DFT results

## [Bi(C₂H₆O₇P₂)(H₂O)₆]+ in water, dodecahedral, singlet, ligand bound by 2 phosphoryl O, protonated at alcohol O and phosphoryl O ×2; ligand, in any protonation state: 1-hydroxyethane-1,1-diphosphonate
ωB97M-V/SMD//B3LYP-D4 with no outer waters results
Wiberg bond order from Bi to the ligand's phosphoryl O: 0.36
lowest Bi–OH2 Wiberg bond index: 0.17
largest Bi–water Wiberg bond order: 0.24